Calculated properties

Compound; Symmetry; System; Theory; Remark; top zone-centre optical mode [1/cm]
GaAl4As3Sb2; R3m; -; r2SCAN; without LO-TO splitting; 375
CaGa3; Pm-3m; -; LDA; without LO-TO splitting; 237
tetragonal Al3ZnIn2 intermetallic; P4/mmm, no. 123; -; PBEsol; without LO-TO splitting; 212
cubic ZrPt4Sn intermetallic; F-43m, no. 216; lattice fixed to that of ZrNi4Sn; MACE-MPA-0 (machine-learned potential); without LO-TO splitting; 422
EuNiGe3; I4mm; -; HSE06; without LO-TO splitting; 248
trigonal Al3NPAs; P3m1, no. 156; +1% axial strain in the [1-100] direction; PET-OMAD-S (machine-learned potential); without LO-TO splitting; 674
orthorhombic magnesium zirconium nitride MgZr3N; Pmmm, no. 47; -; r2SCAN; without LO-TO splitting; 564
trigonal K6O2S; P-31m, no. 162; P = 3 GPa; PET-OMat-S (machine-learned potential); without LO-TO splitting; 323
Sc3Sb2Se; Immm; -; HSE06; without LO-TO splitting; 248
TaNb3AsN3; Pmm2; -; r2SCAN; without LO-TO splitting; 564
tetragonal AgBi2AsS2; I-4m2, no. 119; P = 1 GPa; LDA; without LO-TO splitting; 258
TaCoAl; Imma; -; r2SCAN; without LO-TO splitting; 540
tetragonal Sc3CuAl2 intermetallic; P4/mmm, no. 123; -; PBEsol; without LO-TO splitting; 290
rhombohedral AgYSSe; R3m, no. 160; lattice fixed to that of NaYSSe; HSE06; without LO-TO splitting; 240
NiGeF6; R-3; -; r2SCAN; without LO-TO splitting; 659
cubic Ga4Sb3P; P-43m, no. 215; -; LDA; without LO-TO splitting; 318
hexagonal hafnium gallium nitride Hf2GaN; P63/mmc, no. 194; +1% axial strain in the [1-100] direction; PBEsol; without LO-TO splitting; 551
TiS; P63/mmc; +1.5% shear strain between [11-20] and [1-100]; vdW-DF2; without LO-TO splitting; 304
tetragonal BeCdSnSiP4; I-4, no. 82; -; r2SCAN; without LO-TO splitting; 506
tetragonal hafnium niobium nitride HfNb2N; P4/nmm, no. 129; +3% (001) biaxial strain; HSE06; without LO-TO splitting; 579
stannite BeCu2SnSe4; I-42m; -; r2SCAN; without LO-TO splitting; 492
orthorhombic SeO2 (selenium(IV) oxide); Pmc21, no. 26; +2% axial strain in the [010] direction; r2SCAN+D3(BJ); without LO-TO splitting; 931
Pd5Ge; C2/m; on the lattice of Ni5Ge; r2SCAN; without LO-TO splitting; 416
RbPBr6; C2/m; +1.5% biaxial strain in the (001) plane; PBEsol; without LO-TO splitting; 349